Q: What does rev-vdW-DF2 give for a sheet of V3S2 (I4/mmm) (2 layers)?
A: The D(E) averaged from about 0.2 eV below to about 0.2 eV above EF is 0.632 states/eV per atom.

Q: What does rMS-RPBEl give for neutral Rh on the Pt site (RhPt) in Mo3PtRhW3 (P-4m2, tetragonal) (32-atom cell)?
A: The D(E) averaged from about 0.4 eV below to about 0.4 eV above EF is 0.928 states/eV per atom.

Q: What does DFT-HSE06 give for Ga2HfTi2 (100) (P4/mbm, tetragonal) (7.2 Å film)?
A: The theoretical E_gap is 0.00 eV.

Task: estimate the DFT-r2SCAN result for Ba2SiTe4 (P2_1/m, monoclinic).
Answer: B0 24 GPa

Q: What does DFT-PBEsol give for BPt (Fmmm, orthorhombic)?
A: The D(E) averaged from about 0.4 eV below to about 0.4 eV above EF is 0.109 states/eV per atom.

Q: What does HSEsol give for the (001) surface of V2MoO6 (P42/mnm) (8.2 Å film)?
A: The theoretical E_gap is 0.00 eV.

Task: estimate the DFT-HSE06 result for As incorporated on the Sn sublattice (AsSn) in ordered Ta0.5Nb0.5Sn2 (I4/mcm, tetragonal) (1 in 16).
Answer: D(E) averaged from about 0.4 eV below to about 0.4 eV above EF 0.424 states/eV per atom

Task: estimate the r²SCAN+SOC result for Rh8VW3 (C2/m, monoclinic) (remark: doubtful: it includes the strain energy of another functional's geometry).
Answer: ΔHf -0.19 eV/atom